Calculations on HCO adsorbed on the (10-15) face of ruthenium with an existing adlayer of 1.8 EtCp/nm² (surface cell area 1.69 nm²) with rev-vdW-DF2 yield a d(C_ads–Ru_surf), shortest of 1.95 Å, a d(O_ads–Ru_surf), shortest of 2.11 Å, a C–H bond length in the adsorbate of 1.13 Å and a C–O bond length in the adsorbate of 1.29 Å.
With rev-vdW-DF2, we obtain for cyclo[CH2CHCHCHCHCH] adsorbed on Al/Ru-terminated RuAl(110) a d(C_ads–Ru_surf), shortest of 2.13 Å, a d(C_ads–Al_surf), shortest of 2.50 Å and a longest carbon-carbon bond length in the adsorbate of 1.53 Å.